First-principles data

[MN12-L] NbRh2Al (P4/mmm): density of states within about 0.2 eV of the Fermi level = 0.505 states/eV per atom, mean Fermi velocity = 6.215 10⁵ m/s
[r²SCAN] YSc2InN4 (I-4m2), -0.8% biaxial strain in the (001) plane: strain normal to the (001) plane = 0.555 %
[MACE-MPA-0+D3(BJ) (machine-learned potential)] Al2 Ga2 S1 Te5 (No. 8) (remark: doubtful: this method may have relaxed the cell to another structure than the given one): formation energy = -0.42 eV per atom
[SevenNet-0 (machine-learned potential)] Al1 Mn1 Ni1 Ru1 (No. 216), +2.25% [001] uniaxial strain, lateral dimensions fixed: energy relative to the unstrained cell = 4.360 meV/atom, uniaxial stress, positive in tension = 4.881 GPa